First-principles data

a-Si₃N₄ with 4.3 NH₂/nm² and 4.3 NH/nm², surface N atom (bonded to H and Si, and to C of the adsorbate; 0.5 Å below the adsorbate-free surface's top heavy atom) beside reacted 3-hexyne (inserted into a surface Si-N bond), 0.86 nm⁻² coverage; HSE06 ΔSCF on r2SCAN+rVV10 geometries (remark: its lab check passed, but had no case like this; one small patch, and a learned potential made the glass; the surface is metastable, as it has a lower form; other products may be lower); N 1s binding energy (referenced to the vacuum level of the adsorbate-free surface, calibrated to one measured line) 402.15 eV; XPS chemical shift of N 1s from the substrate component 1.07 eV
α-cristobalite SiO₂(101) with 4.9 Q³ silanols/nm², N atom (in C6H19N3OTa; bonded to 2 C and Ta; N-C 1.45 to 1.46 Å, N-Ta 2.00 Å) of the adsorbed product of the step O-Ta(NMe2)4* + H2O → O-Ta(NMe2)3(OH)* + HNMe2 (earlier: Ta(NMe2)5 binds at O-H and loses NMe2 as HNMe2), 0.61 nm⁻² coverage; HSE06 ΔSCF on r2SCAN+rVV10 geometries (remark: its lab check passed, but had no case like this; the product may have lower forms); N 1s binding energy (referenced to the vacuum level of the adsorbate-free surface, calibrated to one measured line) 403.66 eV